| Crystal | Space group | Case | Functional | Remark | Surface energy [J/m2] | observed |
|---|---|---|---|---|---|---|
| (110)-oriented rock-salt CsCl surface | Fm-3m | t_film = 7.3 Å | PBE | doubtful: it includes the strain energy of another functional's geometry | 0.19 | - |
| TiPdSi2 | Pmc21 | (010) surface, 4.8 Å film | r2SCAN | - | 1.26 | - |
| (001)-oriented MoFe2B4 surface | Immm | t_film = 6.3 Å | PET-OMat-S (machine-learned potential) | - | 2.40 | - |
| (100)-oriented ZrGe surface | Pnma | t_film = 3.5 Å | SevenNet-0 (machine-learned potential) | - | 1.79 | - |
| Ta2O5 | Pmmn | (010) surface, 13.0 Å film | PBE | - | 0.67 | - |
| Na2CdPb | F-43m | (110) surface, 5.3 Å film | r2SCAN+SOC | doubtful: it includes the strain energy of another functional's geometry | 0.32 | - |
| (100)-oriented CdZn2S3 surface | I-4m2 | t_film = 3.9 Å | PET-MAD-S 1.6+D3(BJ) (machine-learned potential) | - | 0.55 | - |
| (0001)-oriented Fe3Sn surface | P63/mmc | t_film = 8.5 Å | PBEsol | - | 1.69 | - |
| (110)-oriented Si2CGe surface | I-42d | t_film = 8.8 Å | SevenNet-0 (machine-learned potential) | - | 0.91 | - |
| (11-20)-oriented Al2O3 surface | R-3 | t_film = 7.2 Å | r2SCAN+D4 | doubtful: it includes the strain energy of another functional's geometry | 2.14 | Al2O3 (phase not stated): mean surface energy = 0.905 J/m² (face) |
| (11-20)-oriented ordered Ga0.5Al0.5N surface | R3m | t_film = 9.5 Å | LDA | doubtful: it includes the strain energy of another functional's geometry | 2.41 | - |
| (010)-oriented PbSi2Ge3 surface | Imm2 | t_film = 12.2 Å | PBEsol | - | 1.05 | - |
| (010)-oriented FeSb2 surface | Pnnm | t_film = 9.6 Å | r2SCAN | doubtful | 1.10 | - |
| (100)-oriented Na3HF2 surface | C2/m | t_film = 10.0 Å | PBEsol | doubtful: it includes the strain energy of another functional's geometry | 0.55 | - |
| Co2NiSi6 | Immm | (110) surface, 9.2 Å film | PBE | doubtful: it includes the strain energy of another functional's geometry | 1.33 | - |
| (010)-oriented Nb3WSi8 surface | Immm | t_film = 12.2 Å | r2SCAN+SOC | doubtful: it includes the strain energy of another functional's geometry | 1.96 | - |
| (10-10)-oriented wurtzite GaN surface | - | t_film = 8.3 Å | Tersoff (force field) | - | 1.83 | - |
| (100)-oriented ordered In0.25Ga0.25Al0.5N surface | I-4 | t_film = 9.1 Å | PBEsol | - | 2.62 | - |
| (001)-oriented Ta4InTe4Se4 surface | F-43m | t_film = 11.2 Å | PET-OMat-S (machine-learned potential) | - | 0.18 | - |
| (001)-oriented Ag2CuAl2 surface | Immm | t_film = 20.4 Å | r2SCAN | doubtful: it includes the strain energy of another functional's geometry | 1.33 | - |
| (001)-oriented B1 LaAs surface | - | t_film = 9.2 Å | PBEsol | - | 0.65 | - |
| LiCuClBr | P3m1 | (11-20) surface, 15.5 Å film | PET-OMAD-S (machine-learned potential) | - | 0.04 | - |
| (11-20)-oriented TiNbCN surface | R3m | t_film = 7.7 Å | r2SCAN | - | 3.10 | - |
| (010)-oriented TiMoAl6 surface | C2/m | t_film = 3.8 Å | PBE | - | 1.85 | - |